Formula  Symmetry  Case  Method  Remark  Result
monoclinic Zn4MgTe5  No. 8  neutral zinc monovacancy (V(Zn)) (site 1 of 4), pure-element reservoirs, 30-atom supercell  r²SCAN+D3(BJ)  doubtful  defect formation energy 2.7 eV
beta-HgS  No. 216  (110) slab, t_film = 6.2 Å  PBEsol  -  surface energy 0.3 J/m²
Ni3Pd2  -  thin film exposing the (100) face, film thickness ~7 Å, {211}-oriented with respect to the parent cubic axes, Au in place of the outermost Pd  PW91  -  work function 5.1 eV
Ta2N  P-31m  -  PBEsol  -  density of states within about 0.4 eV of the Fermi level 0.358 states/eV per atom